First-principles data

| Compound | Symmetry | System | Method | Remark | Atomic spin population (Voronoi partitioning) [electrons] |
|---|---|---|---|---|---|
| 4H-carborundum | - | V_{Si}–N_{C} center, 4H polytype, charge -2, spin 1/2, on the hexagonal site of C and the quasi-cubic site of Si, about C1 symmetry, nucleus: Si with 4 C at 1.83 to 1.90 Å, 1.83 Å from the atom with the most spin, the higher in isotropic coupling's size of 2 such | r2SCAN on HSE06 geometries | - | 0.001 |
| diamond cubic Si | Fd-3m | interstitial Hf, charge +1, spin 3/2, about Td symmetry, nucleus: Si with 4 Si at 2.36 Å, 8.06 Å from the atom with the most spin, mean of 24 alike | PBEsol on HSE06 geometries | - | 0.006 |
| HfO2 | Pca21 | C on O's site, charge +3, spin 1/2, on the O site with 4 Hf at a mean 2.18 Å, about C1 symmetry, nucleus: Hf with 6 O at 2.05 to 2.18 Å and 1 C at 2.35 Å, 2.35 Å from the atom with the most spin | r2SCAN on HSE06 geometries | the electron may be partly the host's own | 0.055 |